compound; symmetry; case; theory; remark; result
F-atom loss on electron ionization of gaseous CF3CN (products: CF2CN⁺ + F + 2 e⁻); -; parent molecule: trifluoroacetonitrile; PBE0-D3(BJ)//ωB97X-D3(BJ); -; thermochemical threshold Eth(0 K) 14.39 eV
4H-SiC; -; magnesium-for-silicon substitution, Si(k) site, total magnetization 2 μ_B (q = 0) and 1 μ_B (q = -1); HISS + one-dimensional multiphonon theory with HSE06 coupling; "from an extrapolated curve; such values missed their lab check badly, and real capture can be far faster"; hole capture cross-section σp at 300 K via direct multiphonon emission, defect charge q = -1 before capture 8.1e-15 cm²
a-SiO2; -; reaction Si-O + CH3OH → Si-OCH3 + H-O of one molecule with one Si-O bond, at a typical Si–O–Si linkage of 142°, breaking bond 1.62 Å, target Si bonded to 4 O, leaving O to 2 Si; r2SCAN+rVV10; a learned potential made the glass; "zero-point vibrational energy correction for the pre-reactive complex with respect to the separated molecule and glass 0.06 eV; ZPE correction to the TS energy (relative to the gas-phase molecule and the empty glass) -0.04 eV; ZPE-corrected minus uncorrected reaction energy (both measured from the free gas and the empty glass) 0.07 eV"
graphite cut parallel to the (0001) plane; -; one impact of a neutral 30 eV Ar atom, incident along the normal, aimed at a point 0.1 Å from the highest C atom, on a line that passes 0.10 Å from C at the top and 1.36 Å from C at the top, slab at 0 K; r2SCAN molecular dynamics; one trajectory, not a mean; "maximum penetration depth of Ar below the topmost surface atom (negative if above it) -0.63 angstrom; distance of closest approach between the projectile and any C atom 1.45 angstrom; energy of the most energetic C recoil in the target 4.60 eV"
CCHCHCCHCHCH2CO* dissociation to CCHCHCCHCHCHCO* + H* at the (211) surface of rhodium; -; -; RPBE//rev-vdW-DF2; -; forward barrier Ea,fwd, referenced to the adsorbed reactant 0.68 eV
perovskite SrHfO3 with 1 Al and 1 Nb both substituting for Hf per 8 formula units; -; space group P-1, lowest-energy configuration sampled, fully relaxed at zero pressure; LDA; not checked against measurements; calculated band gap 3.0 eV
Si(111), with one F on each top Si atom; -; etch step (*Si)3Si• + CH3F(g) → (*Si)3SiF + CH3(g) (the dangling bond taking F from CH3F), 1.15 nm² cell; HSE06-D3(BJ)//r2SCAN+rVV10 with a ωB97M-V cluster correction; not checked against measurements; "E_ads before reaction (negative = bound) -0.25 eV; energy of the separated products relative to the separated reactants -0.85 eV; ΔE_rxn (separated reactants → adsorbed products, before desorption) -0.95 eV; energy of the desorbed gaseous product relative to its adsorbed state 0.10 eV"
underdense amorphous InGaZnO4 of density 5.24 g/cm³; -; Ga atom (bonded to 4 O at 1.82 to 1.91 Å), non-defective cell, melt-quench realization 2; LAK on r2SCAN geometries; "such values missed their lab check; a learned potential made the glass"; ⁷¹Ga quadrupolar coupling constant C_Q 16.3 MHz
single N-for-O substitution in an amorphous oxide with cation composition In:Ga:Zn = 3:1:2; -; at an O site with original In–O bond lengths of 2.07, 2.13 and 2.15 Å; HSE06 (relaxed in HSE06); "a learned potential made the glass; not checked against measurements, and a related check on crystals missed; one site in one model"; "energy of the oxygen vacancy filling reaction with half a molecule of N2 (defect charge 0 unfilled and -1 filled, Fermi level at the conduction band minimum, negative if favoured) 1.49 eV; energy of the oxygen vacancy filling reaction with half a molecule of N2 (defect charge +2 unfilled and -1 filled, Fermi level at the conduction band minimum, negative if favoured) 2.45 eV"
amorphous HfO2 bearing 6.7 OH groups per square nanometer; -; C atom (bonded to 3 H and S) of intact adsorbed MeSH, adsorbed at a surface density of 0.84 × 10¹⁴ per cm²; PBEsol ΔSCF on r2SCAN+rVV10 geometries; "not checked against measurements; one small patch, and a learned potential made the glass"; core-level C 1s binding-energy shift (relative to C bonded to 3 H and S in gaseous MeSH) -1.33 eV
antipolar o-Hf0.5Zr0.5O2 (Pbca) with 6.25% Gd cation substitution compensated by 1.56% vacancies on the O sublattice; -; polar-phase (001) in-plane lattice, ε∥ = +3%, this phase in its lowest-energy epitaxial orientation, single quasirandom Hf15Zr15Gd2O63 supercell; GGA-PBEsol; not checked against measurements; "shortest axis of the pseudocubic unit cell 4.907 angstrom; bpc (apc ≤ bpc ≤ cpc) 5.204 angstrom; length of the longest pseudocubic cell edge 5.417 angstrom"
AlN(10-10), with one NH2 on each top Al and one H on each top N; -; "reaction N-AlMe(OiPr)* + NH2 → N-Al(OiPr)(CH2)* + NH3 (hydrogen abstraction by a radical; following N-H* + AlMe2(OiPr) → N-AlMe(OiPr)* + CH4; the grafted Al is bonded to one N and one NH2 of the surface), 0.93 nm² cell"; r2SCAN+rVV10; -; "post-reaction HOMO level of the slab relative to E_vac (any gaseous by-product removed) -5.20 eV; position of the reacted slab's lowest empty electronic state relative to E_vac after release of any product gas -2.50 eV; outward dipole moment change Δμ per cell after the reaction step, relative to the surface before it, excluding any gas-phase product 0.02 e Å"
monoclinic ZrO2; P21/c; K on Zr's site; DD-RSH-CAM; "the carriers may be the host's own; a charge may not be stable"; "donor level (+/0) above Ev 1.38 eV; donor level (+/0) below Ec 4.91 eV"
GaAs; F-43m; H interstitial at the As-core 90° Shockley partial dislocation, Burgers vector 1/6⟨112⟩, line along ⟨110⟩, glide plane (111), core structure: glide set, with the double-period reconstruction, one defect per 16.0 Å of line; HSE06 on r2SCAN geometries; not checked against measurements; "most stable charge state at the dislocation core with the Fermi level at mid-gap -1 e; ground-state charge of the defect in bulk material away from the dislocation, EF at the middle of the band gap 1 e; Fermi level above the bulk VBM at which the defect in the bulk changes between charge states +1 and -1 0.91 eV"
gas-phase reaction AlH2Ph → AlH2 + Ph; -; -; PBE0-D3(BJ); not checked against measurements; "bond dissociation energy at 298 K (as an enthalpy) 373.4 kJ mol⁻¹; molar reaction entropy Δ_rS_m at 298 K and 1 bar 164 J/(mol K)"
beta-Si3N4; -; complex formed by a carbon-for-silicon substitution and hydrogen at an interstitial site, charge +1, C1 symmetry, atom: the defect's C, with 3 N as neighbours; r²SCAN; -; "maximum eigenvalue of the atom's 3×3 on-site Hessian block (all other atoms frozen) 53.2 eV/Å²; middle eigenvalue of the on-site force-constant matrix with all other atoms held fixed 45.6 eV/Å²; smallest eigenvalue of the on-site force-constant matrix with all other atoms held fixed 19.5 eV/Å²"